Calculated properties

crystal	case	theory	remark	onset of the O K-edge absorption (where the cross-section reaches 0.25 Mb) [eV]	centroid of the O K-edge absorption (over 528 to 548 eV) [eV]	peak energy of the O K-edge absorption (1st of 2 peaks) [eV]	peak energy of the O K-edge absorption (2nd of 2 peaks) [eV]
amorphous InGaZnO4	O atom (of a hydroxyl; neighbours Ga at 1.84 Å (which has 4 O), In at 2.12 Å (5 O); H at 1.042 Å; 1.04 Å from the defect) at interstitial H (charge +1; as a hydroxyl; nearest metals Ga at 2.3 Å, In at 2.7 Å, In at 2.8 Å, Ga at 2.8 Å and In at 3.0 Å), 1 eV broadening, energy scale calibrated to ZnO's measured peak	LAK with a full core hole on r²SCAN geometries	such values missed their lab check; a learned potential made the glass	533.17	539.63	535.4	540.4